First-principles data

crystal & symmetry & system & theory & remark & result \\
\hline
(0001) face of ruthenium with 25% of its hcp hollows filled by oxygen in a 2×2 superstructure & - & S atom (in SH; bonded to H, and to 3 Ru of the surface) of the adsorbed product of the step H2S → SH* + H* (H2S dissociates at a bond to H), θ = 0.99 nm⁻² & r²SCAN on r²SCAN+rVV10 geometries & the product may have lower forms & Q$_{Bader}$ of S (ground state) -0.27 e; atoms-in-molecules (AIM) charge on S with the core vacancy present and its charge counted -0.31 e; screening electrons gained by the adsorbate with the core hole (Bader count, which overstates charge transfer) 0.82 \\
bare monoclinic-phase HfO$_2$ (001) substrate & - & S atom (bonded to H and C, and to Hf of the surface; donating an H bond to O) of intact adsorbed EtSH, θ = 0.95 nm⁻² & r²SCAN on r²SCAN+rVV10 geometries & the surface is metastable, as it has a lower form; at best metastable, as a reacted form is lower & Q$_{Bader}$ of S (ground state) -0.18 e; atoms-in-molecules (AIM) charge on S with the core vacancy present and its charge counted -0.16 e; screening electrons gained by the adsorbate with the core hole (Bader count, which overstates charge transfer) 0.25 \\
pristine iridium (111) substrate & - & S atom (bonded to 3 Ir of the surface) of adsorbed atomic S, θ = 0.98 nm⁻² & r²SCAN on r²SCAN+rVV10 geometries & - & Q$_{Bader}$ of S (ground state) -0.21 e; atoms-in-molecules (AIM) charge on S with the core vacancy present and its charge counted -0.29 e; screening electrons gained by the adsorbate with the core hole (Bader count, which overstates charge transfer) 1.08 \\
hydroxylated m-ZrO$_2$(-111) at a bridging OH coverage of 4.5 nm⁻² & - & S atom (in C6H5S; bonded to C, and to Zr of the surface; accepting an H bond from O) of reacted PhSH (split into C6H5S (on Zr) and H (on O)), θ = 0.75 nm⁻² & r²SCAN on r²SCAN+rVV10 geometries & other products may be lower & Q$_{Bader}$ of S (ground state) -0.48 e; atoms-in-molecules (AIM) charge on S with the core vacancy present and its charge counted -0.28 e; screening electrons gained by the adsorbate with the core hole (Bader count, which overstates charge transfer) 0.27 \\
Si(100)-(2×1), with one H on each dimer atom & - & S atom (bonded to 2 Si of the surface) of adsorbed atomic S, coverage 0.85 per nm² & r²SCAN on r²SCAN+rVV10 geometries & a bond of the surface opens & Q$_{Bader}$ of S (ground state) -1.30 e; atoms-in-molecules (AIM) charge on S with the core vacancy present and its charge counted -0.78 e; screening electrons gained by the adsorbate with the core hole (Bader count, which overstates charge transfer) 0.48 \\
pristine AlN(10-10) & - & S atom (in F3S; bonded to 3 F, and to N of the surface) of reacted SF6 (split into F3S (on N) and 3 × F (on Al)), θ = 1.08 nm⁻² & r²SCAN on r²SCAN+rVV10 geometries & other products may be lower; less sure, as electrons probably drifted into a level that the hole pulls down & atoms-in-molecules (AIM) charge on S with the core vacancy present and its charge counted 2.62 e; screening electrons gained by the adsorbate with the core hole (Bader count, which overstates charge transfer) 1.21 \\
(0001) face of wurtzite-structure ZnO after hydroxylation, carrying 5.6 OH bridges per nm² & - & S atom (in SH; bonded to H, and to Zn of the surface; accepting an H bond from O) of reacted H2S (split into SH (on Zn) and H (on O)), θ = 0.92 nm⁻² & r²SCAN on r²SCAN+rVV10 geometries & the slab has an unscreened polarization field; other products may be lower & Q$_{Bader}$ of S (ground state) -0.50 e; atoms-in-molecules (AIM) charge on S with the core vacancy present and its charge counted -0.28 e; screening electrons gained by the adsorbate with the core hole (Bader count, which overstates charge transfer) 0.31 \\
Ge & Fd-3m & S on Ge's site at the coherent twin boundary on (111), charge 0 & r²SCAN (VASP) & - & Bader charge on S at the site closest to the fault plane -0.8 e; minimum S–Ge separation for the site nearest the fault plane 2.368 Å; off-center displacement of S at the site closest to the fault plane 1.07 Å; net atomic charge of S from Bader analysis, far from the fault -0.8 e; shortest S–Ge bond length far from the fault 2.386 Å; off-site shift Δr(S) at a site remote from the fault 1.05 Å \\
TaSi$_2$ & P6$_2$22, no. 180 & S substituting for Si at the (0001) stacking fault, R = 1/6[2-1-10] & r2SCAN & - & Bader charge on S at the site closest to the fault plane -1.09 e; d$_{min}$(S–X) at the site nearest the fault plane, X = any neighboring atom 2.549 Å; net atomic charge of S from Bader analysis, far from the fault -1.08 e; shortest bond length of S in the bulk-like region away from the fault 2.545 Å; defect relaxation volume away from the fault, in the bulk-like region -0.2 Å^3 \\
Pt & Fm-3m & S on Pt's site at the coherent twin boundary on (111) & r2SCAN & - & Bader charge on S at the site closest to the fault plane -0.04 e; d$_{min}$(S–X) at the site nearest the fault plane, X = any neighboring atom 2.326 Å; net atomic charge of S from Bader analysis, far from the fault -0.04 e; shortest bond length of S in the bulk-like region away from the fault 2.339 Å; defect relaxation volume away from the fault, in the bulk-like region 2.7 Å^3 \\
pristine rhodium (111) substrate & - & S atom (bonded to 2 C, and to Rh of the surface) of intact adsorbed thiophene, θ = 1.01 nm⁻² & r²SCAN on r²SCAN+rVV10 geometries & at best metastable, as a reacted form is lower & Q$_{Bader}$ of S (ground state) 0.18 e; atoms-in-molecules (AIM) charge on S with the core vacancy present and its charge counted -0.04 e; screening electrons gained by the adsorbate with the core hole (Bader count, which overstates charge transfer) 0.86 \\
Ta & Im-3m, no. 229 & sulfur on a tantalum site at a coherent twin boundary (CTB) on (112), after shear displacement parallel to the boundary plane, starting from the ideal structure & r2SCAN & - & Bader charge on S at the site closest to the fault plane -1.39 e; d$_{min}$(S–X) at the site nearest the fault plane, X = any neighboring atom 2.475 Å; net atomic charge of S from Bader analysis, far from the fault -1.33 e; shortest bond length of S in the bulk-like region away from the fault 2.499 Å; defect relaxation volume away from the fault, in the bulk-like region -1.0 Å^3 \\
2H-MoS2 & P63/mmc & vacancy of Mo next to a vacancy of S, 2H polytype, at the measured lattice, charge 0, atom: S with 2 Mo at 2.35 to 2.36 Å, 2.5 Å from the defect & r2SCAN & - & QTAIM atomic charge of S in the ground state -0.56 e; S Bader charge variation ΔQ with respect to the perfect lattice 0.06 e \\
zinc-blende ZnS(110), with one H2S for each top Zn, a third of them split into SH and H & - & surface S atom (bonded to H and Zn, and to Hf of the adsorbate; accepting an H bond from S, donating an H bond to S; level with the adsorbate-free surface's top heavy atom) beside the adsorbed product of the step S-H* + Hf(NMe2)4 → S-Hf(NMe2)3* + HNMe2, θ = 0.82 nm⁻² & r²SCAN on r²SCAN+rVV10 geometries & the surface is metastable, as it has a lower form; the product may have lower forms & Q$_{Bader}$ of S (ground state) -0.63 e; atoms-in-molecules (AIM) charge on S with the core vacancy present and its charge counted -0.43 e \\
CuAl2 & I4/mcm & S trapped at a vacancy of Cu, S next to 5 Al and 1 Cu, one Al atom moved from its own site to a site of Cu & r2SCAN & - & partial charge on sulfur from Bader analysis -1.74 e; S Bader volume 23.0 Å^3 \\
amorphous InGaZnO4 with 6.9 OH per nm² & - & S atom (bonded to H and C, and to Ga of the surface; donating an H bond to O) of intact adsorbed EtSH, coverage 0.86 per nm² & r²SCAN on r²SCAN+rVV10 geometries & one small patch, and a learned potential made the glass; the surface is metastable, as it has a lower form & Q$_{Bader}$ of S (ground state) -0.10 e; atoms-in-molecules (AIM) charge on S with the core vacancy present and its charge counted -0.11 e; screening electrons gained by the adsorbate with the core hole (Bader count, which overstates charge transfer) 0.23 \\